r2SCAN predicts that Ti<sub>2</sub>Rh<sub>3</sub>Ge in No. 65 has a 4p orbital population per Ge atom (occupied states) of 2.9 and a band center ε_4p − E<sub>F</sub> of occupied Ge states of -4.52 eV.

r2SCAN+U+rVV10 gives Rb<sub>2</sub>CuMnBr<sub>6</sub> in No. 139 a 4p orbital population per Br atom (occupied states) of 5.6 and a band center ε_4p − E<sub>F</sub> of occupied Br states of -2.45 eV.

r2SCAN predicts that Fe<sub>4</sub>Rh in No. 87 has a 3d orbital population per Fe atom (occupied states) of 6.7, a band center ε_3d − E<sub>F</sub> of occupied Fe states of -2.61 eV, a 4d orbital population per Rh atom (occupied states) of 8.4 and a band center ε_4d − E<sub>F</sub> of occupied Rh states of -3.03 eV.

r2SCAN+rVV10 gives Cs3Ce2PuTe6 in C2/m a 5p orbital population per Cs atom (occupied states) of 6.0, a Cs 5p-band center vs. VBM (occupied states) of -9.14 eV, a 5d orbital population per Ce atom (occupied states) of 1.7, a 4f orbital population per Ce atom (occupied states) of 1.2, a Ce 4f-band center vs. VBM (occupied states) of -0.15 eV and a 6d orbital population per Pu atom (occupied states) of 2.0.

r2SCAN gives HfIr<sub>4</sub>Sn<sub>6</sub> in No. 121 a 5p orbital population per Sn atom (occupied states) of 2.6 and a band center ε_5p − E<sub>F</sub> of occupied Sn states of -4.14 eV.

r2SCAN+rVV10 predicts that C<sub>36</sub>H<sub>28</sub>N<sub>2</sub>NiO<sub>2</sub> in No. 2 has a 2p orbital population per N atom (occupied states) of 3.5, a N 2p-band center vs. VBM (occupied states) of -5.83 eV, a 1s orbital population per H atom (occupied states) of 0.7, a H 1s-band center vs. VBM (occupied states) of -6.42 eV, a 3d orbital population per Ni atom (occupied states) of 8.5 and a Ni 3d-band center vs. VBM (occupied states) of -1.42 eV.

r2SCAN gives Sr2Ir4InSn3 in P-4m2 a 5s orbital population per Sn atom (occupied states) of 1.4, a band center ε_5s − E<sub>F</sub> of occupied Sn states of -8.08 eV, a 5p orbital population per Sn atom (occupied states) of 2.8 and a band center ε_5p − E<sub>F</sub> of occupied Sn states of -3.52 eV.

r2SCAN gives HfVGa in Imma a 4p orbital population per Ga atom (occupied states) of 2.6 and a band center ε_4p − E<sub>F</sub> of occupied Ga states of -3.09 eV.

r2SCAN predicts that BaPr<sub>2</sub>FeS<sub>5</sub> in No. 140 has a 5p orbital population per Ba atom (occupied states) of 6.0, a Ba 5p-band center vs. VBM (occupied states) of -13.53 eV, a 5d orbital population per Pr atom (occupied states) of 1.9, a 3d orbital population per Fe atom (occupied states) of 6.4, a Fe 3d-band center vs. VBM (occupied states) of -3.70 eV and a 3p orbital population per S atom (occupied states) of 4.9.

r2SCAN+rVV10 predicts that C<sub>16</sub>H<sub>11</sub>Cl<sub>2</sub>CuN<sub>3</sub>O<sub>2</sub> in No. 2 has a 2p orbital population per N atom (occupied states) of 3.2, a N 2p-band center vs. VBM (occupied states) of -5.51 eV, a 1s orbital population per H atom (occupied states) of 0.7, a H 1s-band center vs. VBM (occupied states) of -5.74 eV, a 3p orbital population per Cl atom (occupied states) of 5.6 and a Cl 3p-band center vs. VBM (occupied states) of -1.53 eV.

r2SCAN gives wurtzite MnSe a 3d orbital population per Mn atom (occupied states) of 5.3, a Mn 3d-band center vs. VBM (occupied states) of -2.49 eV, a 4p orbital population per Se atom (occupied states) of 5.1 and a Se 4p-band center vs. VBM (occupied states) of -2.51 eV.

r2SCAN predicts that HoMn<sub>6</sub>Ge<sub>6</sub> in No. 191 has a 4p orbital population per Ge atom (occupied states) of 2.9 and a band center ε_4p − E<sub>F</sub> of occupied Ge states of -3.54 eV.